DFT results

formula & case & method & remark & log10 k$_r$ (reverse reaction, k$_r$ in s⁻¹) at 250 °C & base-10 logarithm of the reactive sticking coefficient, 250 °C \\
\hline
a-Si$_3$N$_4$ slab terminated by NH$_2$ (4.3 nm⁻²) and NH (4.3 nm⁻²) & reaction N-H* + Mo(NtBu)2(NMe2)2 → N-Mo(NtBu)2(NMe2)* + HNMe2 (Mo(NtBu)2(NMe2)2 = bis(tert-butylimido)bis(dimethylamido)molybdenum) at a full inhibitor layer of acetic acid (bound by AcOH + NH2* → C2H3O2* + NH3; 4.3 per nm²), 1.16 nm² supercell, gas pressure 10 Pa & transition-state theory on rev-vdW-DF2//r²SCAN+rVV10 & not checked against measurements; an unconfirmed saddle; its edge-sharing tetrahedra may be unusually reactive; one patch of a glass that a learned potential made; the slab has a lower form; with estimated vibrations & 12.8 & -24.3 \\